First-principles data

gas-phase ion-pair formation e⁻ + SnMe(OH)3 → SnMe(OH)2⁺ + OH⁻ + e⁻ | PBE0-D3(BJ)//ωB97X-D3(BJ) (remark: not checked against measurements) | thermochemical threshold energy at 0 K: 9.40 eV
CdTe in F-43m, intrinsic stacking fault on (111), with 10×10²⁰ free holes per cm³ | LDA on r2SCAN geometries (remark: not checked against measurements) | fault energy: 15.9 mJ/m²
isolated system of one neutral silver atom and one neutral tin atom, lowest electronic state found, relative to the separated-atom limit | scalar-relativistic r2SCAN (remark: not checked against measurements) | interaction energy (0.8 Å apart): 654.8 eV | interaction energy (0.9 Å apart): 411.6 eV | interaction energy (1 Å apart): 266.2 eV | interaction energy (1.1 Å apart): 174.3 eV | interaction energy (1.2 Å apart): 112.7 eV | interaction energy (1.3 Å apart): 71.91 eV
α-Al2O3 in R-3c, N on O's site next to Si on Al's site, charge 0, C1 symmetry | HSE06 at r2SCAN's lattice | bond length Si-N (at the defect): 1.725 Å
interfacial Ru at coincident Cu(111)/Ti(0001), most stable site, one solute atom per 0.66 nm², matched at 4:3 surface cells, rotated by 30°, Ti strained by -0.6% and -0.6% | r2SCAN (remark: an idealized interface, with no sites tried inside the Ti) | shortest Ru-Ti distance from the solute: 2.27 Å | shortest Ru-Cu distance from the solute: 2.49 Å | Hirshfeld magnetic moment of the Ru solute: 0.00 μB | Voronoi volume of the Ru solute: 13.0 Å³
NO⁻ formation from Ir(CO)₂(NO) by gas-phase DEA with loss of neutral Ir(CO)₂ | CCSD(T)//ωB97X-D3(BJ) (remark: not checked against measurements; some of this molecule's thresholds have a large triples correction) | thermochemical threshold energy at 0 K: 2.10 eV
gas-phase dissociative ionization e⁻ + ZrCl(OEt) → ZrCl⁺ + OEt + 2 e⁻ | CCSD(T)//ωB97X-D3(BJ) (remark: not checked against measurements; a ground state's spin is unsure; a structure keeps a stray imaginary mode) | thermochemical threshold energy at 0 K: 11.93 eV
methylated a-SiO₂ representing SiOCH, with surface densities of 2.8 nm⁻² for Si-CH₃ and 1.4 nm⁻² for OH, reaction O-H* + SiMe3(OMe) → O-SiMe3* + MeOH (SiMe3(OMe) = methoxytrimethylsilane), 1.45 nm² of surface per supercell | optB88-vdW//r2SCAN+rVV10 (remark: r2SCAN+rVV10 missed its lab check on barriers; one patch of a glass that a learned potential made; the slab may have a lower form) | activation barrier (from the adsorbed state): 1.41 eV | transition-state energy (relative to the separated reactants): 0.33 eV